Calculated properties

[rev-vdW-DF2] magnesium silicide (10-10) surface [P-62m, hexagonal], 12.2 Å thin film: work function = 3.82 eV
[r²SCAN] Ag4In (10-11) surface [R-3m, rhombohedral], 5.1 Å thin film: work function = 4.13 eV
[GGA-PBEsol] CuSnSb (11-20) surface [P3m1, trigonal], 4.0 Å thin film: work function = 4.88 eV
[r²SCAN] TiMoReS6, neutral Mo-on-S antisite (next to 1 Re and 2 Ti) in a sheet, 27-atom cell (remark: doubtful): work function = 4.89 eV